Simulation summary

| compound | symmetry | system | theory | remark | result |
|---|---|---|---|---|---|
| β-Si3N4 (0001) surface without adsorbates | - | C atom (in C2H7Si; bonded to 3 H and Si; one of 2 alike) of reacted SiHMe3 (split into C2H7Si (on N and Si) and CH3 (on Si)), at a coverage of 0.67/nm² | PBEsol ΔSCF on r2SCAN+rVV10 geometries | not checked against measurements; the surface is metastable, as it has a lower form; other products may be lower | core-level C 1s binding-energy shift (relative to C bonded to 3 H and Si in gaseous SiHMe3) -0.05 eV |
| cubic carbon | Fd-3m, cubic | migration of the vanadium interstitial, path: the lowest for long-range travel, charge +1 | r2SCAN | - | migration barrier E_m 3.05 eV |
| complex of added H and an O dangling bond (two Hf nearest neighbors) in the vicinity of the a-HfO2/single-layer MoS2 interface | - | 1.2 angstroms inside the HfO2 (amorphous) from interface 2 | HISS | one site in one model; shallow levels aren't counted; a lower structure may be missing | energetically favoured defect charge q throughout the energy gap of single-layer MoS2 0.00 e |
| alpha-quartz SiO2 | P3221 | B on Si's site next to interstitial Cu, net spin 1 μB at charge -1 and 0 μB at charge -2, in a metastable form at charge -1 | HSE06 | it has rearranged away from the named sites; one charge is never the lowest (negative U); such energies were too low in their lab check | vertical PL energy, conduction band electron captured by the defect at q = -1 1.91 eV; E_abs for electron photoemission to the conduction band from q = -2 (vertical) 4.17 eV; vertical photoluminescence energy for hole capture at charge -2 3.65 eV; vertical absorption energy for exciting a valence band electron to the defect at charge -1 5.91 eV |